La₈Ge₅As (space group I4̄) / r²SCAN (remark: metallic, and in good metals electrons carry most of the heat) / Pugh's ratio B/G 1.90 / compressional wave velocity 3.83 km/s / transverse acoustic velocity 2.13 km/s / mean sound velocity vm 2.37 km/s / Debye temp. 229 K / minimum lattice thermal conductivity κ_min 0.47 W/m·K
Pd₃CaF₉ (space group Cc) / r²SCAN / Pugh's ratio B/G 2.69 / compressional wave velocity 3.63 km/s / transverse acoustic velocity 1.81 km/s / mean sound velocity vm 2.03 km/s / Debye temp. 249 K / minimum lattice thermal conductivity κ_min 0.68 W/m·K
Fe7InN2 (space group Fm-3m) / r²SCAN (remark: metallic, and in good metals electrons carry most of the heat) / Pugh's ratio B/G 2.56 / compressional wave velocity 6.16 km/s / transverse acoustic velocity 3.12 km/s / mean sound velocity vm 3.50 km/s / Debye temp. 463 K / minimum lattice thermal conductivity κ_min 1.4 W/m·K
Au₂MgCa₈ (space group C2/m) / r²SCAN (remark: metallic, and in good metals electrons carry most of the heat) / Pugh's ratio B/G 3.35 / compressional wave velocity 3.34 km/s / transverse acoustic velocity 1.54 km/s / mean sound velocity vm 1.74 km/s / Debye temp. 160 K / minimum lattice thermal conductivity κ_min 0.34 W/m·K
Rh₃B₂ (space group Fdd2) / r²SCAN (remark: metallic, and in good metals electrons carry most of the heat) / Pugh's ratio B/G 3.69 / compressional wave velocity 5.91 km/s / transverse acoustic velocity 2.64 km/s / mean sound velocity vm 2.98 km/s / Debye temp. 392 K / minimum lattice thermal conductivity κ_min 1.2 W/m·K
TiCr₂O₅ (space group Cmcm) / r²SCAN+U / Pugh's ratio B/G 2.03 / compressional wave velocity 8.52 km/s / transverse acoustic velocity 4.65 km/s / mean sound velocity vm 5.18 km/s / Debye temp. 693 K / minimum lattice thermal conductivity κ_min 2.0 W/m·K
L21 InAg₂Er / r²SCAN (remark: metallic, and in good metals electrons carry most of the heat) / Pugh's ratio B/G 3.20 / compressional wave velocity 3.55 km/s / transverse acoustic velocity 1.67 km/s / mean sound velocity vm 1.88 km/s / Debye temp. 204 K / minimum lattice thermal conductivity κ_min 0.51 W/m·K
PbO (lead(II) oxide) (space group Pnma) / r²SCAN+rVV10 / Pugh's ratio B/G 2.75 / compressional wave velocity 2.03 km/s / transverse acoustic velocity 1.00 km/s / mean sound velocity vm 1.13 km/s / Debye temp. 126 K / minimum lattice thermal conductivity κ_min 0.32 W/m·K
Ca3Au8Ga3 (space group C2/m) / r²SCAN (remark: metallic, and in good metals electrons carry most of the heat) / Pugh's ratio B/G 3.43 / compressional wave velocity 3.29 km/s / transverse acoustic velocity 1.51 km/s / mean sound velocity vm 1.70 km/s / Debye temp. 186 K / minimum lattice thermal conductivity κ_min 0.47 W/m·K
Ba2InSe4 (space group P21/m) / r²SCAN+rVV10 (remark: metallic, and in good metals electrons carry most of the heat) / Pugh's ratio B/G 1.96 / compressional wave velocity 3.35 km/s / transverse acoustic velocity 1.85 km/s / mean sound velocity vm 2.06 km/s / Debye temp. 195 K / minimum lattice thermal conductivity κ_min 0.40 W/m·K
Mg2CrTi3S8 (space group R-3m) / r²SCAN / Pugh's ratio B/G 3.17 / compressional wave velocity 6.22 km/s / transverse acoustic velocity 2.93 km/s / mean sound velocity vm 3.30 km/s / Debye temp. 364 K / minimum lattice thermal conductivity κ_min 0.92 W/m·K
ScGa2AlS6 (space group C2/c) / r²SCAN / Pugh's ratio B/G 1.98 / compressional wave velocity 6.29 km/s / transverse acoustic velocity 3.46 km/s / mean sound velocity vm 3.85 km/s / Debye temp. 422 K / minimum lattice thermal conductivity κ_min 1.0 W/m·K
Zr3CAs (space group Cmcm) / r²SCAN (remark: metallic, and in good metals electrons carry most of the heat) / Pugh's ratio B/G 1.61 / compressional wave velocity 6.45 km/s / transverse acoustic velocity 3.76 km/s / mean sound velocity vm 4.17 km/s / Debye temp. 480 K / minimum lattice thermal conductivity κ_min 1.2 W/m·K
Co₂LaSbN (space group Cmcm) / r²SCAN (remark: metallic, and in good metals electrons carry most of the heat) / Pugh's ratio B/G 1.92 / compressional wave velocity 4.99 km/s / transverse acoustic velocity 2.76 km/s / mean sound velocity vm 3.08 km/s / Debye temp. 362 K / minimum lattice thermal conductivity κ_min 0.91 W/m·K
Cu₂FeSnSe₄ (CFTSe) (space group I4̄2m) / r²SCAN / Pugh's ratio B/G 2.62 / compressional wave velocity 4.17 km/s / transverse acoustic velocity 2.10 km/s / mean sound velocity vm 2.35 km/s / Debye temp. 246 K / minimum lattice thermal conductivity κ_min 0.58 W/m·K
CaLa3Mg4 (space group Pmmm) / r²SCAN (remark: metallic, and in good metals electrons carry most of the heat) / Pugh's ratio B/G 1.60 / compressional wave velocity 3.99 km/s / transverse acoustic velocity 2.33 km/s / mean sound velocity vm 2.59 km/s / Debye temp. 244 K / minimum lattice thermal conductivity κ_min 0.48 W/m·K